First-principles data

La₆Sb₂AsBr₆ [P-31m]
functional: PET-MAD-S 1.6 (machine-learned potential)
remark: doubtful: it includes the strain energy of another functional's geometry
mixing enthalpy with respect to P-3m1 La₂SbBr₂ and P-3m1 La₂AsBr₂: 4.007 meV atom⁻¹